S substituting for Ni at the coincidence interface of Si-terminated NiSi2(111) with Si-terminated 3C-SiC(111) (area per solute 1.13 nm², supercell with 9:13 surface cells, rotation angle 13.9°, in-plane strains in SiC of 2.9% and 2.9%) was studied in r2SCAN (remark: not checked against measurements; an idealized interface, with no sites tried inside the SiC; the conductor would break within itself first; includes a transfer of charge that parted faces wouldn't have), where its free-surface segregation energy E_seg^FS (solute on the SiC fracture surface, referenced to a substitutional site in bulk NiSi2, negative if bound) equals -4.33 eV.